Simulation summary

| Formula | Symmetry | Method | Remark | V/N [Å³ per atom] |
|---|---|---|---|---|
| RuPdSi | P4/nmm | SevenNet-0 (machine-learned potential) | doubtful: it relaxed to a cell whose proportions differ from the given one's by over 8% | 14.5 |